| formula | symmetry | system | method | remark | result |
|---|---|---|---|---|---|
| cesium trichlorochromate(II) | #12 | (100) facet, 6.2 Å film | PBEsol | not the ground state | electron affinity 2.86 eV |
| Ca2OsH6 | Fm-3m | (111) surface, 16.5 Å film | PBE | doubtful: it includes the strain energy of another functional's geometry | surface energy 0.50 J/m² |
| Ge5Si7 | #8 | neutral germanium vacancy defect (site 5 of 5), 36-atom cell, Si-rich | PBEsol | - | defect formation energy 2.72 eV |
| CaCH2O3Cl | C2/m | neutral Cl vacancy, 32-atom cell, from the pure elements | PBEsol | - | defect formation energy 3.62 eV |
| Ag2O3 | Fdd2 | (010) surface, 12.9 Å film | SevenNet-l3i5 (machine-learned potential) | - | surface energy 0.83 J/m² |
| Ge3SiO8 | Cmmm | Bi substituting for Ge (site 1 of 2), 1 in 6 | PBE+D3(BJ) | doubtful | net spin moment of the cell 0.250 μB; largest spin moment on one atom 0.036 μB |
| B2 YCu | - | (110) facet, 14.8 Å film | PBE | - | mean distance to the nearest neighbour 2.894 Å; distance between the film's outermost nuclei 12.39 Å; shortest distance between two atoms 2.843 Å |
| MgSn2O3 | #67 | - | r²SCAN+D3(BJ) | - | energy of formation -1.73 eV per atom |
| NaLiTa2O6 | #146 | - | PBE | - | hole mass (harmonic mean over directions) 2.683 m_e |
| RhCo2 | #164 | - | SevenNet-0 (machine-learned potential) | - | elastic constant C44 52.88 GPa; Poisson's ratio (Hill average) 0.356; longitudinal speed of sound in a polycrystal 5.473 km/s; transverse speed of sound in a polycrystal 2.587 km/s; elastic Debye temperature 378.8 K |
| rhombohedral Sb2Te3 | R-3m | Se substituting for Te (3-fold site), 1 in 21 | r²SCAN+D3(BJ) | doubtful: the k-mesh, or the interpolation on it, may be too coarse | lattice constant c 31.17 Å |
| rock-salt HfN | Fm-3m | V substituting for Hf, 1 in 16 | LDA | - | lattice constant a 4.447 Å; mean distance from the doped site to its 6 nearest neighbours 2.209 Å; change in volume per atom -1.279 % |
| Ga4Sb3P | #215 | - | PBEsol | - | density of states within about 0.4 eV of the Fermi level 0.040 states/eV per atom; shear modulus (Hill average) 34.12 GPa; Young's modulus (Hill average) 85.48 GPa; energy of mixing from GaSb and GaP in the F-43m structure 48.28 meV/atom; Poisson's ratio (Hill average) 0.253; Vickers hardness (empirical estimate) 5.153 GPa |
| HfZrTi4N6 | Pm | - | PBE | doubtful: it includes the strain energy of another functional's geometry | energy of formation -1.66 eV per atom |
| Cd2HgTe3 | I-4m2 | (100) surface, 4.7 Å film | PET-OMAD-S+D3(BJ) (machine-learned potential) | - | surface energy 0.40 J/m² |
| Ti3SnSe8 | - | neutral selenium vacancy defect (next to 3 Ti) in a sheet, 36-atom cell, from the pure elements | PBEsol | - | defect formation energy 0.95 eV |